Simulation summary

Formula & Symmetry & System & Theory & Remark & Result & expt. \\
\hline
SnGeSSe3 & P3m1 & under -1.6% of biaxial strain in the (0001) plane & PBE+D3(BJ) & - & length of lattice vector a 3.623 Å; c-axis lattice parameter 12.00 Å & - \\
ordered In₀.₅Ga₀.₅Sb & R3m, rhombohedral & - & r2SCAN & doubtful & DOS within ~0.4 eV of EF 0.030 states/eV per atom & - \\
ordered In₀.₈Ga₀.₂Sb & I-4, tetragonal & neutral v_In center, 30-atom host supercell, chemical potentials taken from the elemental phases & PBE & - & defect formation enthalpy ΔHf 2.4 eV & - \\
Rb₂CdI₂Cl₂ & I4/mmm, tetragonal & - & PET-MAD-S 1.6 (machine-learned potential) & - & formation energy from the elements -1.7 eV/atom & - \\
ordered GaTe₀.₅Se₀.₅ & R3m, rhombohedral & 2D sheet, 2-layer & r2SCAN & doubtful & E_vac − E_CBM 3.7 eV & - \\
Na3As-type sodium antimonide (10-11) surface & - & t_film = 8.3 Å & RPBE & - & E_vac − E_CBM 2.3 eV & Na3Sb (hexagonal, P63/mmc): electron affinity = 2.5 eV (n-type) \\
indium(I) chloride (InCl) & Cmcm, orthorhombic & (001)-oriented surface, t_film = 20.3 Å & PBE & - & surface energy γ 0.1 J m-2 & - \\
Ga₃PAs₂ (010) surface & Imm2, orthorhombic & t_film = 5.9 Å & MACE-MPA-0 (machine-learned potential) & - & surface energy γ 0.6 J m-2 & - \\
SnPbSeTe (100) surface & P4/nmm, tetragonal & t_film = 4.4 Å & r2SCAN & - & surface energy γ 0.2 J m-2 & - \\
β-cobalt aluminide (110) surface & - & t_film = 5.9 Å & LDA & - & surface energy γ 2.6 J m-2 & - \\
Si2N2O & Cmc21 & (010) surface, 5.5 Å film & PBE & - & E_vac − E_CBM 3.8 eV & - \\
L10 NiZn (110) surface & - & t_film = 7.7 Å & PBEsol & doubtful: it includes the strain energy of another functional's geometry & surface energy γ 2.0 J m-2 & - \\
Ni₂Cu₃ & C2/m, monoclinic & - & r2SCAN & doubtful & DOS within ~0.2 eV of EF 0.712 states/eV per atom & - \\
Cs2PbSnCl6 & P4/mmm & - & PET-OMAD-S (machine-learned potential) & - & elastic tensor component C44 4.89 GPa; frequency of the highest optical mode at Γ in the computed cell 251.7 cm-1 & - \\
zinc-blende Si₀.₅Ge₀.₅ (110) surface & - & d_slab = 9.8 Å, hydrogen termination & LDA & doubtful: it includes the strain energy of another functional's geometry & surface energy referenced to the bulk and molecular H₂ 0.094 J m-2 & - \\
AgInSn (010) surface & Amm2, orthorhombic & t_film = 3.5 Å & r2SCAN & - & electron work function 4.1 eV & - \\
SiGeO4 & Cmmm & (010) surface, 9.3 Å film & PBE & - & surface energy γ 1.0 J m-2 & - \\
Ca2N & - & (11-20) film, about 9 Å thick, with Ba for the outermost Ca & rVV10 & - & electron work function 2.5 eV & - \\
Ta₃V & P2/m, monoclinic & neutral vanadium on the Ta site (14-fold site), in-plane biaxial strain of -0.8%, (001) orientation (pseudocubic {211}), 32-atom simulation cell, Ta-rich growth conditions & SevenNet-0 (machine-learned potential) & - & defect formation enthalpy ΔHf -0.4 eV & - \\
titanium orthosilicate (TiSiO₄) & F-43m, cubic & Al_Si center, 1 out of 4 & r2SCAN & doubtful: it includes the strain energy of another functional's geometry & substitution energy E_sub 2.6 eV & - \\
ordered Zr₀.₇₅Ti₀.₂₅O₂ & P-43m, cubic & - & MACE-MPA-0 (machine-learned potential) & - & cell volume per atom 11 Å3/atom & - \\
TiSn₂O₆ & C222, orthorhombic & - & PBEsol & - & cell volume per atom 22 Å3/atom & - \\
ordered Mg₀.₇₅Zn₀.₂₅Se & Pm-3m, cubic & - & optB88-vdW & - & formation energy from the elements -1.1 eV/atom & - \\
Ni₃In₂Bi₂ & C2/m, monoclinic & - & MACE-MPA-0 (machine-learned potential) & - & B0 62 GPa & - \\
1T-HfS2 & P-3m1 & sheet, 5 layers & PBE+D3(BJ) & - & theoretical band-gap energy 1.0 eV & bulk HfS2 (P-3m1): band gap = 1.9 eV \\
GeSb₂Se₄ & R3m, rhombohedral & - & LAK & doubtful: it includes the strain energy of another functional's geometry & formation energy from the elements -0.1 eV/atom & - \\
ordered In₀.₅Ga₀.₅Se & Cm, monoclinic & 2D sheet, layer count 1 & HSE06@PBE & - & theoretical minimum direct energy gap 2.583 eV & - \\
zinc-blende gallium bismuthide & F-43m, cubic & - & PBEsol & - & cell volume per atom 32 Å3/atom & - \\
NiAs-type chromium antimonide (10-10) surface & - & t_film = 10.4 Å & LDA & - & electron work function 5.0 eV & - \\
Li4Zn4As3P & P-43m & C substituting for P, 1 in 4 & PBE & - & length of lattice vector a 5.869 Å; average nearest-neighbor distance at the 8-coordinate dopant site 2.271 Å; volume change per atom -2.406 % & - \\
Ga₄Te₂SeS & P3m1, trigonal & neutral v_S center, 32-atom host supercell, chemical potentials taken from the elemental phases & PET-OMat-S+D3(BJ) (machine-learned potential) & - & defect formation enthalpy ΔHf 3.2 eV & - \\
yttrium niobate (YNbO₄) & P2/c, monoclinic & (001)-oriented surface, t_film = 7.9 Å & PBEsol & - & E_vac − E_CBM 3.6 eV & - \\